Calculated properties

## α-cristobalite SiO2(101) with 4.9 Q³ silanols/nm², Cl atom (bonded to In; accepting an H bond from O; one of 3 alike) of intact adsorbed InCl3, surface concentration Γ = 0.61 nm⁻²
HSE06 ΔSCF on r2SCAN+rVV10 geometries results
remark: not checked against measurements
Cl 2p3/2 core-level shift with respect to In-bound Cl in gaseous InCl3: -1.03 eV

## YMgCu4 (space group F-43m)
DFT-PBEsol results
remark: not checked against measurements
ρ₀ × λ, isotropic constant electron mean free path: 12.8 ×10⁻¹⁶ Ω m²

## molybdenum (Mo) (space group Im-3m), freestanding (100) thin film (t = 0.63 nm), 4 atomic layers thick, top surface covered by an ordered fluorine overlayer at 10.1 atoms nm⁻²
DFT (r2SCAN) results
relaxed interlayer distance between layers 1 and 2 from the top: 1.478 Å
relaxed interlayer distance between layers 2 and 3 from the top: 1.662 Å
relaxed interlayer distance between layers 3 and 4 from the top: 1.352 Å

## clean 2×1-reconstructed Si(001) surface, band of the antisymmetric Ge-H stretch of GeH3 bonded to Ge (2 modes per cell) at the reacting site after the step GeH4(g) → GeH3* + H* (at neighbouring atoms of two dimers in one row (bare Si and bare Ge)), simulation cell of 2.4 nm²
r2SCAN+rVV10 results
remark: the product may have lower forms
minimum harmonic wavenumber among the band's modes: 2157 cm⁻¹
position of the band's highest-lying mode in the harmonic approximation: 2165 cm⁻¹

## O interstitial in 10:1:1 (In:Ga:Zn) amorphous In-Ga-Zn oxide, site relaxing to a peroxide at q = 0, first O: d(O–In) = 2.28, 2.28 Å, second O: d(O–Ga) = 1.92 Å, d(O–In) = 2.23, 2.60 Å
DFT (r2SCAN) results
remark: a learned potential made the glass; not checked against measurements, and a related check on crystals missed; a single hole may be bound too weakly; one site in one model; includes a lasting rearrangement of the glass
U_eff: -0.38 eV

## perovskite SrTiO3 with 1 In_Ti and 1 Ta_Ti substitutions in 8 formula units, most stable of the configurations tested, unstressed, P1 space group
DD-PBE0 on r2SCAN+rVV10 geometries results
remark: not checked against measurements; functionals give different space groups
calculated Eg: 3.60 eV

## the gas-phase ion-pair formation e⁻ + tBuNH2 → (CH3)2CNH2⁺ + CH3⁻ + e⁻, parent molecule: tert-butylamine
CCSD(T)//ωB97X-D3(BJ) results
remark: not checked against measurements
thermochemical threshold at 0 K: 8.72 eV

## rutile TiO2 with 2 La for Ti and 1 O vacancy in 8 formula units, lowest arrangement found, (001) film at -2% biaxial strain, space group P1, the ideal rutile cell's axes a ≤ b
DFT (LDA) results
remark: not checked against measurements; the rutile cell is partly reconstructed
a: 4.875 Å
lattice parameter b: 4.941 Å
unit cell parameter c: 3.127 Å
V/f.u.: 36.60 Å³
max. cell-angle deviation from 90°: 12.3 degrees

## an isolated pair of neutral Ti and Cd atoms, lowest electronic state found, head-on collision, by centre-of-mass energy
scalar-relativistic PBE0 results
remark: not checked against measurements
internuclear separation at closest approach for E = 1000 eV: 0.602 Å
internuclear separation at closest approach for E = 3000 eV: 0.4152 Å

## vanadium disilicide (VSi2) (space group P6222), interstitial phosphorus atom
DFT (r2SCAN) results
relaxation volume in a 243-site supercell: 18.5 Å³
minimum interatomic distance between the defect atom and Si: 2.16 Å
Bader charge of the P defect atom: -2.48 e

## the gas-phase dissociative electron attachment e⁻ + SiH3Et → SiH2Et + H⁻
CCSD(T)//ωB97X-D3(BJ) results
remark: not checked against measurements
thermochemical threshold at 0 K: 3.21 eV

## an O vacancy with added Cl near the interface of amorphous Al2O3 on bixbyite In2O3(001), 7.3 Å into the bixbyite In2O3 from interface 1
HISS results
remark: one site in one model; not checked against measurements
Cl binding energy at fixed charge state q = +1 (free-atom reference, positive = bound): 3.10 eV
Cl binding energy Eb (vs. free atom, EF at the bixbyite In2O3 VBM, positive = bound): -0.25 eV
chlorine binding energy referenced to the isolated atom (Fermi energy at the center of the bixbyite In2O3 bandgap, positive if favorable): 1.52 eV
energy cost of removing the bound Cl as a free atom with EF at the conduction band edge of bixbyite-phase In2O3: 2.93 eV

## amorphous Al2O3 surface bearing 7.2 OH groups per nm², tetrakis(dimethylamido)hafnium adsorbed on a full inhibitor layer of (dimethylamino)trimethylsilane (bound by SiMe3(NMe2) + H* → SiC3H9* + C2H7N; 2.7 per nm²), less one molecule per cell,, 1.11 nm² periodic slab, gas held at 10 Pa
transition-state theory on rev-vdW-DF2//r2SCAN+rVV10 results
remark: not checked against measurements; one patch of a glass that a learned potential made; the slab has a lower form; with estimated vibrations
base-10 logarithm of the equilibrium fractional coverage of the intact adsorbate at 250 °C, without reactions: -7.3

## O at an interstitial site in low-density amorphous InGaZnO4, ρ = 5.24 g cm⁻³, site whose relaxed geometry at charge 0 is a peroxide anion, cation neighbors In at 2.18 and 2.21 Å for one O, Ga at 1.96 Å and In at 2.22 Å for its partner
HISS results
remark: a learned potential made the glass; not checked against measurements, and a related check on crystals missed; one site in one model
(2−/0) defect level below the bottom of the conduction band: 1.71 eV
(2−/0) defect level above the top of the valence band: 1.74 eV

## gaseous Ru(OH)3, name: trihydroxoruthenium
r2SCAN-D4//ωB97X-D3(BJ) results
remark: not checked against measurements; a ground state's spin is unsure
adiabatic electron affinity: 1.23 eV
VDE of the anion: 1.29 eV

## N at the (11-21)[1-100] symmetric tilt grain boundary in hcp Ru, 1.19 solute atoms per nm²
RPBE results
remark: the same calculation in r2SCAN missed its lab check
lowest segregation energy E_seg,min with respect to the most stable solute site in bulk Ru (negative if bound): -0.52 eV